N on P's site in free-standing monolayer phosphorene by r2SCAN+rVV10 (remark: not checked against measurements) => formation energy when neutral (from N2 gas and black P) 0.67 eV, formation energy when neutral (with P from the monolayer itself and the rest from the elements) 0.76 eV
gas-phase dissociative electron attachment e⁻ + SiH3(CH2tBu) → SiH3 + CH2tBu⁻ by CCSD(T)//ωB97X-D3(BJ) (remark: not checked against measurements) => thermochemical reaction threshold ΔE(0 K) 3.46 eV
gas-phase reaction CH3NHCN → CH2NCN + H2 by RPBE//PBE0-D3(BJ) (remark: the same calculation in ωB97M-V missed its lab check on main-group barriers) => activation enthalpy of an individual reaction step at 298 K 356.4 kJ mol⁻¹
hcp Ru, r2SCAN structure by r2SCAN + Boltzmann transport with a constant mean free path (remark: not checked against measurements) => transverse ordinary magnetoresistance Δρ/ρ_0 (three-axis mean, B × mean free path = 100 T·nm) 0.43 %, transverse ordinary magnetoresistance Δρ/ρ_0 (three-axis mean, B × mean free path = 1000 T·nm) 15 %, orbital magnetoresistance with field parallel to current (average of three axes, B times mean free path = 100 T nm) 0.096 %, orbital magnetoresistance with field parallel to current (average of three axes, B times mean free path = 1000 T nm) 2.9 %
NH3/Ir(211) by rev-vdW-DF2 => ΔZPVE on adsorption 0.12 eV, net atoms-in-molecules (AIM) charge of the adsorbate 0.22 e, work-function difference between the surface with and without the adsorbate, one adsorbate per 1.09 nm² -0.96 eV, highest adsorbate normal-mode frequency (harmonic approximation) 3446 cm^-1
gas-phase reaction AlCl2(acac) → AlCl(acac) + Cl, acac: acetylacetonato by ωB97M(2)//PBE0-D3(BJ) (remark: not checked against measurements) => bond dissociation enthalpy, ΔH_298 524.6 kJ mol⁻¹
the aqueous cleavage of the Si-O bond of Si(OH)2-O in the ring Si(OH)2O(SiH2O)4 (a cluster model of SiO2) by HF with H3O⁺, 3 further explicit waters, etchant at 1 mol/L, its parts already together, an alternative to the lowest path found, associative path by PBE0-D3(BJ)/SMD//B3LYP-D4 (remark: this method missed its lab check) => Gibbs free energy barrier at 25 °C (largest rise from the reactants or any preceding minimum) 69.3 kJ mol⁻¹
N on O's site in amorphous In-Ga-Zn oxide (In:Ga:Zn = 10:1:1), at an O site originally bonded to Ga at 1.86 Å, In at 2.18 Å, In at 2.24 Å, In at 2.28 Å by r²SCAN (remark: a learned potential made the glass; not checked against measurements, and a related check on crystals missed; one site in one model) => ε(+/-) − E_v 0.42 eV